Calculated properties

When orthorhombic HfSnSi2O8 (space group Immm) is calculated with DFT-LDA (remark: doubtful: it includes the strain energy of another functional's geometry), the excess enthalpy over a mechanical mixture of Cmmm SnSiO4 and Cmmm HfSiO4 is 9.896 meV atom⁻¹.